hydroxylated bixbyite In2O3(111) substrate with 3.4 × 10¹⁴ bridging OH groups/cm², surface In atom (bonded to 5 O; 1.5 Å below the adsorbate-free surface's top heavy atom) beside reacted Hf(NEtMe)4 (turned into C12H33HfN4 (with H from the slab, on O)), areal coverage of 0.56 per square nanometer / r²SCAN ΔSCF on r²SCAN+rVV10 geometries (remark: its lab check passed, but had no case like this; other products may be lower; less sure, as electrons probably drifted into a level that the hole pulls down) / core-level In 3d5/2 binding-energy shift (relative to the substrate's own line): 0.44 eV / final-state (screening) part of the In 3d5/2 shift (relative to the substrate's own line): -0.05 eV
the reaction HCHO* → HCO* + H* on Mo(110) precovered with 4.5 N(CH3)2 per nm², 1.12 nm² cell / r²SCAN+rVV10//rev-vdW-DF2 (remark: the same calculation in rev-vdW-DF2 missed its lab check on clean surfaces' barriers; the layer rearranges into a higher form than its reference, and a lower one may exist; any barrier to entering the layer is left out) / energy of the transition state relative to the gas-phase reactant: -1.60 eV